DFT results

Calculations on the (001) surface of diamond-cubic Ge in Fd-3m (10.0 Å film, hydrogen-capped) with PET-MAD-S 1.6 (machine-learned potential) yield a surface energy relative to the bulk and H2 molecules of 0.722 J/m².

With PET-OMAD-S (machine-learned potential), we obtain for orthorhombic ordered Si0.5Ge0.5(100) surface in #51 (9.8 Å layer with hydrogen surface passivation) a surface energy relative to the bulk and H2 molecules of 0.219 J/m².

With DFT-PBEsol, we obtain for monoclinic Sn2SiGe3(010) surface in #8 (8.5 Å layer with hydrogen surface passivation) (remark: doubtful: it includes the strain energy of another functional's geometry) a surface energy relative to the bulk and H2 molecules of 0.357 J/m².

Calculations on zincblende SiC(110) surface (15.4 Å layer with hydrogen surface passivation) with SevenNet-0 (machine-learned potential) yield a surface energy relative to the bulk and H2 molecules of -0.223 J/m².

Calculations on monoclinic Ge2Si(001) surface in #15 (6.5 Å layer with hydrogen surface passivation) with DFT-PBEsol yield a surface energy relative to the bulk and H2 molecules of 0.243 J/m².

Calculations on the (11-20) surface of SnSiGe2 in P3m1 (8.2 Å film, hydrogen-capped) with PET-OMAD-S (machine-learned potential) yield a surface energy relative to the bulk and H2 molecules of 0.234 J/m².

Calculations on diamond cubic Si(111) surface (15.7 Å layer with hydrogen surface passivation) with SCAN yield a surface energy relative to the bulk and H2 molecules of 0.116 J/m².

With PET-MAD-S 1.6 (machine-learned potential), we obtain for hexagonal diamond Sn(0001) surface (11.3 Å layer with hydrogen surface passivation) a surface energy relative to the bulk and H2 molecules of 0.471 J/m².

Calculations on cubic ordered Sn0.5Ge0.5(110) surface in #216 (10.8 Å layer with hydrogen surface passivation) with DFT (r2SCAN) (remark: doubtful: it includes the strain energy of another functional's geometry) yield a surface energy relative to the bulk and H2 molecules of 0.441 J/m².

With DFT-PBEsol, we obtain for orthorhombic Si3GeSn2(100) surface in #44 (4.1 Å layer with hydrogen surface passivation) a surface energy relative to the bulk and H2 molecules of 0.262 J/m².

Calculations on the (001) surface of GeSi2 in C2/c (6.5 Å film, hydrogen-capped) with DFT-PBE yield a surface energy relative to the bulk and H2 molecules of 0.151 J/m².

With optB88-vdW, we obtain for the (10-11) surface of lonsdaleite (C) in P63/mmc (12.5 Å film, hydrogen-capped) (remark: doubtful: it includes the strain energy of another functional's geometry) a surface energy relative to the bulk and H2 molecules of -0.649 J/m².

With DFT (LDA), we obtain for zincblende Si0.5Sn0.5(110) surface (10.7 Å layer with hydrogen surface passivation) (remark: doubtful: the pseudopotential, basis or grid may have caused an error) a surface energy relative to the bulk and H2 molecules of 0.141 J/m².

With DFT-PBE, we obtain for trigonal ordered Sn0.25Si0.75(11-20) surface in #156 (4.0 Å layer with hydrogen surface passivation) (remark: doubtful: it includes the strain energy of another functional's geometry) a surface energy relative to the bulk and H2 molecules of 0.061 J/m².

With DFT-PBEsol, we obtain for tetragonal SnSi2Ge3(100) surface in #119 (8.1 Å layer with hydrogen surface passivation) a surface energy relative to the bulk and H2 molecules of 0.285 J/m².

Calculations on the (11-20) surface of Si2GeSn in P3m1 (8.2 Å film, hydrogen-capped) with DFT (r2SCAN) yield a surface energy relative to the bulk and H2 molecules of 0.191 J/m².

With DFT-PBE, we obtain for monoclinic ordered Ge0.4Si0.6(100) surface in #12 (17.1 Å layer with hydrogen surface passivation) a surface energy relative to the bulk and H2 molecules of 0.304 J/m².

With PBE+D3, we obtain for orthorhombic SnGe2(010) surface in #44 (6.4 Å layer with hydrogen surface passivation) a surface energy relative to the bulk and H2 molecules of 0.527 J/m².